Task: estimate the GGA-PBEsol result for C6 Hf1 Zr5 in P6/mmm.
Answer: formation energy -0.17 eV per atom

Task: estimate the PBEsol+SOC result for Al2 Fe3 Ge1 in P3̄m1.
Answer: density of states within about 0.2 eV of the Fermi level 0.923 states/eV per atom, largest spin moment on one atom 0.406 μB and largest orbital moment on one atom, in size 0.021 μB

Task: estimate the r²SCAN result for Sc2NAs in R-3m.
Answer: elastic constant C13 93.35 GPa, elastic constant C33 253.0 GPa, elastic constant C44 104.0 GPa, Poisson's ratio (Hill average) 0.282, longitudinal speed of sound in a polycrystal 6.874 km/s and transverse speed of sound in a polycrystal 3.790 km/s

Task: estimate the PBEsol+SOC result for Fe7 Ni1 in Pmmm.
Answer: density of states within about 0.2 eV of the Fermi level 0.999 states/eV per atom, largest spin moment on one atom 2.666 μB and largest orbital moment on one atom, in size 0.066 μB

Task: estimate the GLLB-SC result for ordered Mg₂Sn₀.₅Si₀.₅O₄ in P3m1 (ε_[11̄00] = +2%, uniaxial).
Answer: calculated band gap 5.88 eV

Task: estimate the vdW-DF-cx result for Al2 Nb1 Ni2 Rh3 in P3m1.
Answer: density of states within about 0.2 eV of the Fermi level 0.710 states/eV per atom

Q: What does r²SCAN give for O6 Th1 Ti1 Zr1 in Cm (+1.6% uniaxial deformation along [100], cell otherwise fixed)?
A: The energy relative to the unstrained cell is 2.647 meV/atom and the uniaxial stress, positive in tension is 3.828 GPa.

Task: estimate the r²SCAN result for Pb3 Te4 Zn1 in R3̄m.
Answer: formation energy -0.41 eV per atom

Q: What does r²SCAN give for Au2 Li1 P2 Yb1 in P3̄m1 (fixed LiYbCu₂P₂ cell)?
A: The density of states within about 0.2 eV of the Fermi level is 0.534 states/eV per atom, the shear modulus (Hill average) is 32.50 GPa, the Young's modulus (Hill average) is 91.58 GPa, the elastic constant C11 is 307.2 GPa, the elastic constant C12 is 165.7 GPa and the elastic constant C13 is 114.5 GPa.

Task: estimate the GGA-PBEsol result for Co2 Si2 Ta1 in I4/mmm (remark: doubtful: the average over energy may be far from the value at the Fermi level itself, and can even change the other way).
Answer: density of states within about 0.2 eV of the Fermi level 0.473 states/eV per atom

Q: What does GGA-PBEsol give for Al1 Rh6 Zr1 in P4/mmm (biaxially strained by -1% in the (001) plane)?
A: The volume is 14.1 Å³ per atom.

Q: What does HSE06@PBE give for ordered Ga₀.₃₇₅Al₀.₆₂₅As in Cm (Cm atomic arrangement with 58% mixed pairs)?
A: The calculated band gap is 1.84 eV.

In experiments on In2O3 (cubic, Ia-3), the band gap is 2.8 eV.
Q: What does r2SCAN0 give for corundum-type indium oxide in R3̄c?
A: The calculated smallest direct gap is 3.881 eV.

Task: estimate the GGA-PBEsol result for In6GaBi in P4/mmm (+1.5% biaxial strain in the (100) plane).
Answer: density of states within about 0.2 eV of the Fermi level 0.452 states/eV per atom and mean in-plane stress, positive in tension 0.630 GPa

Task: estimate the rVV10 result for C₂₆H₁₂Se₈ in P1̄.
Answer: hole mass (harmonic mean over directions) 1.943 m_e

Q: What does r²SCAN give for Mg3Y4Co2 in P2/m (+0.75% uniaxial strain along [100])?
A: The lattice constant a is 7.586 Å, the lattice constant b is 3.683 Å, the lattice constant c is 8.228 Å, the density is 4.207 g/cm³, the mean distance to the nearest neighbour is 2.766 Å and the shortest distance from Y to its first shell of neighbours is 2.676 Å.